Formula; Space group; System; Functional; Remark; Result
baddeleyite-type hafnium(IV) oxide; -; Mg-on-Hf substitution paired with an interstitial H atom (Mg_Hf–Hᵢ), total magnetization (μB): 1 for q = -2, 0 for q = -3, metastable minimum for q = -2; DD-r2SCAN; "one charge is never the lowest (negative U); the pair isn't bound at some charges; such values missed their lab check"; vertical photoionization energy for electron emission from charge state -3 4.77 eV
hafnon (hafnium(IV) silicate); -; Co-on-Hf substitution (Co_Hf), overall spin moment 3 μB when the defect charge is -2, 2 μB when it is -3; DD-r2SCAN; such values missed their lab check; "vertical photoionization energy for electron emission from charge state -3 1.53 eV; vertical emission energy for radiative hole capture at charge state -3 7.05 eV"
rutile titanium(IV) oxide; -; Cr-on-Ti substitution (Cr_Ti), overall spin moment 2 μB when the defect charge is 0, 3 μB when it is -1; DFT (r2SCAN); "depends on the cell's size; the host also self-traps holes; such energies were too low in their lab check"; vertical excitation energy from the VBM to the defect level, initial charge state 0 1.54 eV
gallium mononitride; -; F-on-N substitution paired with a Sc-on-Ga substitution (F_N–Sc_Ga), overall spin moment 0 μB when the defect charge is +2, 1 μB when it is +1; hybrid DFT (HSE06); "one charge is never the lowest (negative U); such energies were too low in their lab check"; "vertical photoionization energy for electron emission from charge state +1 1.96 eV; vertical emission energy for radiative hole capture at charge state +1 1.25 eV"
HfZrO4; Pc; Ti on Hf's site, net spin 2 μB at charge +2 and 1 μB at charge +1; DFT (r2SCAN); "the same atoms are lower as another defect; one charge would lose its carrier to a band; the host also self-traps holes; such energies were too low in their lab check"; vertical excitation energy from the VBM to the defect level, initial charge state +2 0.74 eV